A neutral Zr vacancy in a sheet of ZrSHBr (48-atom cell) was studied in HISS, where its calculated widest gap near the Fermi level equals 2.140 eV, its calculated gap between filled and empty levels equals 0.919 eV, its net spin moment of the cell equals 2 μB and its largest spin moment on one atom equals 0.175 μB.

Within GGA-PBEsol, the orthorhombic CdS2Zn(100) surface in Pmn21 (slab thickness = 7.9 Å) is found to have a calculated smallest direct gap of 2.175 eV.

A neutral Sc monovacancy (site 3 of 3) in orthorhombic PS4Sc5 in Immm (relative to the pure elements, supercell of 30 atoms) was studied in HSE06 (remark: doubtful: it includes the strain energy of another functional's geometry), where its formation energy equals 1.77 eV.

orthorhombic LaSe2 in Immm was studied in HSE06, where its formation energy equals -1.94 eV per atom.